First-principles data

Formula & Case & Method & Remark & Equilibrium length of the newly formed Ge-F bond in the optimized product structure [Å] & Equilibrium length of the newly formed Si-F bond in the optimized product structure [Å] \\
\hline
Si$_{0.5}$Ge$_{0.5}$(100)(2×1) with one F per dimer atom & etch step (*Ge)2(*SiF)GeF + F2(g) → (*Ge)2GeF2 + *SiF2 (F2 breaking the Ge-Si dimer bond), simulation cell with a 1.22 nm² cross-section parallel to the surface & r2SCAN+rVV10 & one random arrangement of the alloy & 1.72 & 1.59 \\